Calculated properties

## corundum (alumina), Y–Zr complex (YAl–ZrAl), charge -1, spin 1, about C1 symmetry, nucleus: Y with 6 O at 2.10 to 2.30 Å, part of the defect, 2.7 Å from the atom with the most spin
r2SCAN on HSE06 geometries results
remark: hardly checked against measurements for such a metal; the orbital term is left out, and may be large; the isotropic part lacks core polarization
A_iso(⁸⁹Y): -6.70 MHz
A_dip(⁸⁹Y) (A∥ = A_iso + 2A_dip): -3.05 MHz

## monoclinic (P21/c) Hf0.25Zr0.75O2 with Ca on 3.12% of the cation sites and compensating vacancies on 1.56% of the O sites, stress-free, one quasi-random Zr24Hf7CaO63 cell
r2SCAN meta-GGA results
remark: not checked against measurements
energy difference from the polar Pca2_1 phase, E − E(Pca2_1): -46.7 meV per formula unit

## amorphous InGaZnO_x (In/Ga/Zn molar ratio 3/1/1), O atom (bonded to 2 In and 1 Ga at 1.91 to 2.28 Å), melt-quench model no. 7, without defects
HSE06 on r2SCAN geometries results
remark: such values missed their lab check; a learned potential made the glass
NQCC C_Q for ¹⁷O: 5.23 MHz

## monoclinic hafnium oxide, Nb–O complex (Nb_Hf–O_i), charge-state-specific ground-state geometry
HSE06 hybrid DFT results
remark: the supercell may bias an open shell's anisotropy; not checked against measurements
change in charged-state formation energy at EF = VBM, q = -2, hydrostatic ΔV/V = -1.5%: 42 meV
change in charged-state formation energy at EF = VBM, q = -2, hydrostatic ΔV/V = +1.5%: 3 meV
strain-induced shift in formation energy under -2% in-plane biaxial strain on (001), q = -2, EF = E_VBM: 19 meV
strain-induced shift in formation energy under +2% in-plane biaxial strain on (001), q = -2, EF = E_VBM: 76 meV
ΔE^f (q = -2, EF = Ev, σ ∥ [100], ε = -1%): -3 meV
ΔE^f (q = -2, EF = Ev, σ ∥ [100], ε = +1%): 15 meV

## Ag at the Σ13 (31-40)[0001] symmetric tilt grain boundary in hcp Ru, solute on the Ru site 3.2 Å away from the interface plane, boundary area of 0.83 nm² per solute atom
r2SCAN meta-GGA results
remark: this method missed its lab check
solute segregation energy, referenced to a substitutional site in bulk Ru (negative values favour segregation): -0.12 eV

## the reaction AlH(CH3)2* → AlH(CH3)* + CH3* on Al-terminated γ-TiAl(110) precovered with 10.2 CH3 per nm², 1.37 nm² cell
harmonic transition-state theory on r2SCAN+rVV10//rev-vdW-DF2 results
remark: the same calculation in rev-vdW-DF2 missed its lab check on clean surfaces' barriers; the surface itself rearranges; an adsorbed state may be short-lived; it may split as it lands; the layer has a lower arrangement that the search missed; the energy of spin polarization is rev-vdW-DF2's; the layer rearranges into a higher form than its reference, and a lower one may exist; may include a further rebuilding of the surface; the slab's lower magnetic state isn't used; may be too fast, as any rise to the separated fragments isn't counted
log10 of the forward rate coefficient in s⁻¹ at 200 °C: -21.7
log10 of the forward rate coefficient in s⁻¹ at 300 °C: -16.0
log10 of the forward rate coefficient in s⁻¹ at 400 °C: -12.0

## gold (100) surface, bare before adsorption, with 5.9 × 10¹⁴ S atoms/cm² adsorbed, simulation cell with a 1.34 nm² cross-section parallel to the surface
r2SCAN+rVV10 results
remark: a rebuilt layer, which a real surface needn't reach; from a provisional projection
initial-state average ICOHP of the back bonds to Au left unbroken, for surface Au that gains 1 added S neighbours: -0.69 eV
final-state average ICOHP of the unbroken back bonds to Au of surface Au atoms having 1 added S neighbours: -0.64 eV

## gaseous W(C6H6)2, name: bis(benzene)tungsten
binary-encounter-Bethe (BEB) theory on G0W0 levels//ωB97X-D3(BJ) results
remark: not checked against measurements
Maxwellian electron-impact ionization rate coefficient at Te = 2 eV: 7.6e-15 m³/s
Maxwellian electron-impact ionization rate coefficient at Te = 3 eV: 2.9e-14 m³/s
Maxwellian electron-impact ionization rate coefficient at Te = 5 eV: 1e-13 m³/s
Maxwellian electron-impact ionization rate coefficient at Te = 10 eV: 3.7e-13 m³/s